Computed values

The reaction Zr* + 4 F* + 4 CH3COOH(g) → Zr(CH3COO)4(g) + 4 HF(g) at the added Zr atom (originally bonded to 6 F) on β-ZrF4(100) with one added ZrF4 unit (1.54 nm² surface cell) was studied in r2SCAN+rVV10 (remark: this method missed its lab check on which materials etch), where its overall reaction energy per removed atom equals 2.41 eV.

Sn(NMe2)4 adsorbed on a free monolayer of WSe2 (associative (non-dissociative) adsorption at 0.66 nm⁻²) was studied in RPBE-D3//r2SCAN+rVV10 (remark: not checked against measurements), where its adsorption energy E_ads (negative = exothermic) equals -0.86 eV.

an O vacancy with extra NH, near the a-HfO2/a-In2O3 interface (d_int = 1.0 Å (in a-HfO2, from interface #1)) was studied in TASK (remark: one site in one model; the passivant doesn't stay bonded at the defect; the defect moves or rebonds away from this site; a nearby site is lower; a lower state of another sort isn't counted; includes a wider rearrangement of the stack; its depth differs with its charge; the same calculation in HSE06 missed its lab check), where its ε(+6/+5) − E_VBM, a-In2O3 equals 0.13 eV and its ε(+5/0) − E_VBM, a-In2O3 equals 0.95 eV.

Within HSE06 on r2SCAN geometries, an O atom (bonded to 1 In and 2 Zn; 3.57 Å from the defect) at an O vacancy with one H 2.8 Å away (charge -1; as H on metal; the missing O was bonded to 1 In, 1 Ga and 2 Zn; the metals nearest to the vacant site are Ga at 1.5 Å, In at 1.8 Å, Zn at 2.7 Å, Zn at 2.9 Å and Zn at 3.0 Å) in In-Ga-Zn oxide (amorphous, 3:1:2 metal atomic ratio) (remark: such values missed their lab check; a learned potential made the glass; it may ionize in a larger cell; metals trap two of the electrons, and in HSE06 such forms are almost never as stable as charge +1) is found to have a ¹⁷O quadrupolar coupling constant C_Q of 4.26 MHz.

Within HSE06-D3(BJ)//r2SCAN+rVV10, the etch step (*O)SiF3 + HF(g) + HF(g) → *OH + HF(g) + SiF4(g) (HF breaking the last Si-O back bond, with a second HF as the proton's relay; once the site has reacted with 1 HF) on hydroxylated (0001) surface of α-quartz SiO2 with 9.7 geminal silanol groups nm⁻² (1.44 nm² surface cell) (remark: not checked against measurements) is found to have an E_coads of both molecules before reaction (negative if bound) of -1.00 eV.

Within RPBE//rev-vdW-DF2, the reaction Co(CH3CH(CH3)NCHCNCH(CH3)CH3)(iPr-dad)* → Co(iPr-dad)* + CH3CH(CH3)NCHCNCH(CH3)CH3* on Co/Si-terminated CoSi2(110) (iPr-dad: 1,4-diisopropyl-1,4-diazabutadiene) (remark: this method puts whole depositions too far uphill) is found to have a reaction energy at infinite separation of the adsorbed species of -2.37 eV.

Within HSE06-D3//r2SCAN+rVV10, EtCOOH adsorbed on bare monoclinic HfO2(-111) (coverage 0.76 per nm², intact) (remark: at best metastable, as a reacted form is lower in r2SCAN+rVV10; a bond of the surface opens) is found to have an adsorption energy E_ads (negative = exothermic) of -2.07 eV.

Within HSE06 on r2SCAN geometries, an In atom (with a share of the trapped electrons; neighbours O at 2.16, 2.21 and 2.30 Å; nearest metal Ga at 2.99 Å; 3.71 Å from the defect) at interstitial H (charge -1; as a hydroxyl; nearest metals Ga at 2.4 Å, Ga at 2.7 Å, In at 2.8 Å, In at 3.0 Å and Ga at 3.1 Å) in In-Ga-Zn oxide (amorphous, 1:4:1 metal atomic ratio) (remark: such values missed their lab check, which had only other elements; a learned potential made the glass; metals trap two of the electrons, and in HSE06 such forms are almost never as stable as charge +1) is found to have a nuclear quadrupole interaction constant C_Q(¹¹⁵In) of -386 MHz and a η_Q of 0.65.